VNiRuGa [F-43m]
functional: r²SCAN
Im ε_inter at ħω = 0.5 eV: 37
Im ε_inter at ħω = 0.75 eV: 46
Im ε_inter at ħω = 1 eV: 36
Im ε_inter at ħω = 1.25 eV: 28
Im ε_inter at ħω = 1.5 eV: 25
Im ε_inter at ħω = 2 eV: 24

Ti₆NbZn₅ [Cmmm, No. 65]
functional: r²SCAN
D(EF): 0.71 per eV per atom

Y₁₀IrAl₃ [P6₃/mmc, No. 194]
functional: r²SCAN
N(EF) with SOC: 0.91 per eV per atom
atomization energy per atom with SOC: 4.54 eV atom⁻¹

Co₂PdPt₆ [C2/m, No. 12]
functional: r²SCAN
average Bader volume of Co: 10.0 Å3
average Bader volume of Pd: 14.1 Å3
average Bader volume of Pt: 16.1 Å3

CaNi₅Ge₂ [Immm, No. 71]
functional: r²SCAN
remark: metallic, and in good metals electrons carry most of the heat
B/G ratio: 2.15
longitudinal sound velocity: 5.50 km s⁻¹
transverse wave speed cT: 2.95 km s⁻¹
vm: 3.29 km s⁻¹
characteristic Debye temperature Θ: 408 K
theoretical minimum κL: 1.1 W/m-K

CaCu₂Sb₂ [P4/nmm, No. 129]
functional: r²SCAN
reflectance (λ = 450 nm): 51 %
reflectance (λ = 550 nm): 44 %
reflectance (λ = 633 nm): 36 %
reflectance (λ = 650 nm): 34 %

Ba₂Zn₂SnAs₄ [C2/m, No. 12]
functional: r²SCAN+rVV10
Ba 5d PDOS at EF (states/eV/Ba atom): 0.016
Zn 3d PDOS at EF (states/eV/Zn atom): 0.002
Sn 5s PDOS at EF (states/eV/Sn atom): 0.052
Sn 5p PDOS at EF (states/eV/Sn atom): 0.012
As 4s PDOS at EF (states/eV/As atom): 0.001
As 4p PDOS at EF (states/eV/As atom): 0.069

Rb₄KTl₃Cl₈ [R3̄m, No. 166]
functional: r²SCAN+rVV10
average electron effective mass: 0.58 m_e

CaRh₃Si₂ [P6/mmm, No. 191]
functional: r²SCAN
Im ε_inter at ħω = 3 eV: 7.2
Im ε_inter at ħω = 5 eV: 5.9

Ta2NbIr [Ama2]
functional: r²SCAN
reflectance (λ = 450 nm): 66 %
reflectance (λ = 550 nm): 62 %
reflectance (λ = 633 nm): 63 %
reflectance (λ = 650 nm): 62 %

SrZrV2O8 [P-3m1]
functional: r²SCAN shifted to the HSE06 gap
ordinary-ray index of refraction at a wavelength of 589 nm: 1.97
refractive index nc at 589 nm: 2.05

C2H11N9O8 [Cc]
functional: r²SCAN+rVV10
energy above the ground-state hull: 390 meV per atom
cohesive energy: 3.97 eV atom⁻¹
density: 1.85 g/cc

VRhPt₄ [Cmc2₁, No. 36]
functional: r²SCAN
mean atomic volume: 14.6 Å^3/atom

C7H16N6O3 [P-1]
functional: r²SCAN + SOC
spin splitting ΔEVB: 0.00 meV
linear-in-k valence-band spin-splitting parameter: 0.00 eV Å
spin splitting of the conduction band: 0.00 meV
conduction-band spin-splitting coefficient α: 0.00 eV Å

Ti₄ZnSnN₂ [P6̄m2, No. 187]
functional: r²SCAN
average partial charge on titanium by Bader partitioning: 1.44 e
average partial charge on zinc by Bader partitioning: -0.96 e
average partial charge on tin by Bader partitioning: -0.92 e
average partial charge on nitrogen by Bader partitioning: -1.93 e

NbNiP₈ [P3̄1c, No. 163]
functional: r²SCAN
D(EF): 0.25 per eV per atom